Calculated properties

With DFT-r2SCAN, we obtain for Bi substituting for Hf (3-fold site) in Sc2Hf3N4 in P-3m1 (1 in 12) a D(E) averaged from about 0.4 eV below to about 0.4 eV above EF of 0.248 states/eV per atom.